Simulation summary

MgBe2Se3 in Cmc21 was studied in HSEsol, where its calculated smallest valence-to-conduction band separation at the same k-point equals 4.34 eV, its density ρ equals 3.99 g/cm³ and its E_compound − E_competing phases equals 39 meV atom⁻¹. Experimentally, Sc2CaO4 (Pnma) has a density of 3.89 g/cm³. Within DFT (r2SCAN), Sc2CaO4 in Pnma is found to have a density ρ of 3.93 g/cm³, an E_compound − E_competing phases of -16 meV atom⁻¹ and a cohesive energy per atom of 6.75 eV/atom. CrB-type ScSi was studied in DFT (r2SCAN), where its ΔH_f equals -0.87 eV/atom. Ba4Pt3O9 in P1 was studied in a photodiode's simulation (drift-diffusion, with HSE06's gap and AMSET on r2SCAN's bands), where its photodiode cut-off frequency equals 0.04 GHz, its bandwidth-efficiency product (BEP) equals 0.04 GHz, its photodiode saturation current density equals 3.69 A/cm² and its quantum efficiency at a wavelength of 248 nm equals 100 %.